Simulation summary

[HSE06 hybrid DFT] ZrAuGa (space group Pnma), Si substituting for Ga, 1 in 8: calculated gap between the highest occupied and lowest unoccupied levels = 0.000 eV
[HSEsol] triclinic V5O12 (space group P1): calculated gap between the highest occupied and lowest unoccupied levels = 1.919 eV, largest local spin magnetic moment μ_spin = 0.954 μB
[r2SCAN meta-GGA] orthorhombic Si2GeSn (space group Fmm2), In at the Si position, 1 in every 16 substituted: calculated gap between the highest occupied and lowest unoccupied levels = 0.000 eV
[MS0] orthorhombic Hg3CdSTe3 (space group Amm2), Sb at the Te position (next to 4 Hg), 16.7% Sb substitution: calculated gap between the highest occupied and lowest unoccupied levels = 0.000 eV
[PBEsol+SOC] L12 SnPd3: calculated gap between the highest occupied and lowest unoccupied levels = 0.000 eV
[HSE06 hybrid DFT] SnGe6Si (space group Amm2), neutral Ge vacancy (site 3 of 4), 32-atom cell: calculated gap between the highest occupied and lowest unoccupied levels = 0.000 eV
[HSE06 hybrid DFT] monoclinic NbTaAsP (space group Pc), neutral missing P atom (next to 4 Nb and 2 Ta), 32 atoms/cell: calculated gap between the highest occupied and lowest unoccupied levels = 0.000 eV
[r²SCAN+D3(BJ)-ATM] Ga4As3Sb (space group Cm), Al substituting for Ga (site 3 of 8), 1 in 24: calculated gap between the highest occupied and lowest unoccupied levels = 0.000 eV
[HLE17] rutile SnO2 (space group P42/mnm), Se substituting for O, 12.5% Se: calculated gap between the highest occupied and lowest unoccupied levels = 0.185 eV
[HSE06 hybrid DFT] monoclinic SnPb4S5 (space group C2/m), As at the S position (next to 5 Pb and 1 Sn), 1 in every 15 substituted: calculated gap between the highest occupied and lowest unoccupied levels = 0.000 eV
[HSE06 hybrid DFT] rhombohedral ZrGe4SiN8 (space group R3m), neutral missing N atom (next to 3 Ge and 1 Si), 28 atoms/cell: calculated gap between the highest occupied and lowest unoccupied levels = 0.000 eV, largest local spin magnetic moment μ_spin = 0.135 μB
[HSE06 hybrid DFT] triclinic Nb3Se5 (space group P1), Cl at the Se position (site 4 of 10), 1 in every 30 substituted: calculated gap between the highest occupied and lowest unoccupied levels = 0.000 eV